First-principles data

PW91 run on ordered Sn0.25Si0.25Ge0.5 (P-4m2) (remark: doubtful: it includes the strain energy of another functional's geometry) finished: mixing energy relative to SnGe and SiGe in the F-43m structure = 47.40 meV/atom